formula & space group & theory & result \\
\hline
Zr2Rh5Sb & Pbam & r2SCAN & states at Fermi level with spin-orbit coupling 0.05 per eV per atom \\
C$_4$H$_6$Cl$_4$Cu$_4$N$_4$ & P2$_1$/c & r2SCAN+rVV10 & electron effective mass 7.20 m_e \\